{"compound": "In2GaSb3Te9", "system": "sheet", "method": "rSCAN", "remark": "doubtful", "ionization energy [eV]": 5.28}